DFT results

* SrGa6 (P4/nbm), (101) surface, 7.2 Å thick film: HSE06 (remark: doubtful) density of states within about 0.2 eV of the Fermi energy 0.331 states/eV per atom
* SiO2 (P1), neutral O vacancy (site 2 of 8), 24-atom cell: GW (G₀W₀@r2SCAN) calculated largest eigenvalue gap in the neighborhood of the Fermi level 8.131 eV, calculated gap between the highest occupied and lowest unoccupied levels 8.131 eV [experiment: undoped SiO2 (hexagonal, P3121): band gap = 8.9 eV (direct)]
* Sr2ScRuO6 (R-3), neutral antisite Sc on the Sr sublattice (Sc_Sr), 30-site supercell: r2SCAN+D3(BJ) (remark: not the ground state) total spin magnetic moment of the cell 8 μB, maximum local spin moment 1.628 μB
* La2RhSi3 (P6/mmm), neutral antisite Si on the Rh sublattice (Si_Rh), 24-site supercell: r2SCAN+SOC density of states within about 0.4 eV of the Fermi energy 0.415 states/eV per atom
* PtCu3 (Pm-3m), substitutional Sc on the Pt site (Sc_Pt), substitution level 1/8: r2SCAN+SOC density of states within about 0.4 eV of the Fermi energy 0.387 states/eV per atom
* vanadium oxyphosphate (VPO5) (P4/nmm), 2D slab, 1 monolayer: TASK CBM effective mass 2.45 mₑ
* Sc2RhPd (P4/mmm), (110) surface, 6.8 Å thick film: PBEsol vacuum work function 3.91 eV
* K3ScH6 (C2/m): HSE06 density ρ 1.536 g/cc, mean nearest-neighbor separation 2.202 angstrom, lattice parameter a 10.92 angstrom, b lattice parameter 6.314 angstrom, lattice parameter c 6.389 angstrom, ∠(a, c) of the conventional cell 124.3 deg